Simulation summary

I<sub>3</sub>SiTl (No. 161) by DFT (r2SCAN) → calculated density 4.84 g/cc, energy above the convex hull of competing phases 198 meV atom⁻¹, cohesive energy of the solid 2.43 eV/atom
Cu3MnO4 (C2/m) by r2SCAN+U → net spin moment 0.0 μB/atom
Ba<sub>3</sub>CaSe<sub>4</sub> (No. 164) by DFT (PBE) → atomic volume 34 Å3/atom
Fe<sub>7</sub>O<sub>16</sub>V<sub>3</sub> (No. 8) by r2SCAN+U → highest magnetic moment on any atom 3.91 Bohr magnetons, net magnetization 0.54 T, ferromagnetic stabilization energy relative to the lowest competing magnetic order -79 meV per magnetic atom
O3-type CrNaS<sub>2</sub> by DFT (r2SCAN) → bulk modulus B<sub>0</sub> 66 GPa
trigonal U₃N₂S (P3̄m1) by DFT (r2SCAN) (remark: the magnetic order is undecided) → highest magnetic moment on any atom 1.86 Bohr magnetons, net magnetization 0.00 T, absolute DOS spin polarization at E<sub>F</sub> 0.0 %, ferromagnetic stabilization energy relative to the lowest competing magnetic order -7 meV per magnetic atom
HN<sub>2</sub>Ta (No. 62) by r2SCAN+D4 → formation energy per atom -0.9 eV/atom
BiO<sub>4</sub>V (No. 11) by DFT (PBE) → calculated density 6.38 g/cc, energy above the convex hull of competing phases 103 meV atom⁻¹, cohesive energy of the solid 5.28 eV/atom [experimental value: BiO4V (pucherite, Pbcn): density = 6.69 g/cm³]
As<sub>2</sub>Sc<sub>3</sub>Ti (No. 123) by DFT (PBE) → atomic volume 19 Å3/atom
CrCs<sub>3</sub>F<sub>5</sub> (No. 127) by r2SCAN+U → computed band gap E<sub>g</sub> 2.2 eV
F<sub>6</sub>FrHfRb (No. 8), temperature: 300 by PET-MAD, anharmonic (SCPH), on a structure that the potential relaxed and DFT didn't → MLIP-based SCPH lowest static phonon frequency of the superlattice at 300 K 15 1/cm, static ω of the softest cell-doubling phonon (T = 300 K, SCPH, ML potential) 15 1/cm, static ω(Γ) of the lowest optical mode, if IR-active, at T = 300 K (SCPH, MLIP) 22 1/cm, anharmonicity measure σ including zero-point motion at 300 K from SCPH with a machine-learned potential 0.39, vibrational free energy at 300 K from SCPH with a machine-learned potential -25.3 meV atom⁻¹, SCPH stabilisation temperature with a machine-learned force field 0.0 K
CrNp2VO6 (P21/c) by DFT (r2SCAN) → computed band gap E<sub>g</sub> 0.3 eV
Ag<sub>4</sub>BaSe<sub>2</sub>Te (No. 123) by r2SCAN+rVV10 → formation energy per atom -0.6 eV/atom
F<sub>6</sub>Na<sub>2</sub>RbSc (No. 7) by DFT (r2SCAN) → computed band gap E<sub>g</sub> 7.7 eV
NiAs-type TeTi by DFT (PBEsol) → calculated density 7.15 g/cc, total density of states (TDOS) at E<sub>F</sub> 0.66 per eV per atom
BaCd<sub>2</sub>CoO<sub>5</sub> (No. 140) by DFT (r2SCAN) → formation energy per atom -1.5 eV/atom
Cu<sub>3</sub>FeMnS<sub>4</sub> (No. 216) by DFT (r2SCAN) → calculated density 4.63 g/cc, energy above the convex hull of competing phases 29 meV atom⁻¹, cohesive energy of the solid 4.02 eV/atom
HgN<sub>4</sub>P<sub>2</sub> (No. 82) by r2SCAN+rVV10 → formation energy per atom -0.3 eV/atom
NbNi<sub>2</sub>Zn (No. 225) by DFT (r2SCAN) → bulk modulus B<sub>0</sub> 196 GPa
Na3CuFeO4 (C2221) by DFT (r2SCAN) → calculated density 3.66 g/cc, energy above the convex hull of competing phases 89 meV atom⁻¹, cohesive energy of the solid 3.98 eV/atom
BiOSm (No. 129) by DFT (r2SCAN) → formation energy per atom -2.3 eV/atom
NaMo2O2(PO4)(P2O7) (P-1) by a test of r2SCAN+U's magnetic order (no splitting calculated) → average altermagnetic splitting ⟨ΔE⟩ from HSE06 0.000 eV
FeN<sub>2</sub>Sm (No. 123) by DFT (r2SCAN) → calculated density 7.91 g/cc, energy above the convex hull of competing phases 54 meV atom⁻¹, total density of states (TDOS) at E<sub>F</sub> 0.10 per eV per atom
GePrSc (No. 139) by DFT (PBE) → formation energy per atom -0.7 eV/atom